compound	symmetry	method	calculated band gap [eV]
Hf3TiFe4	P4/mmm	WC	0.0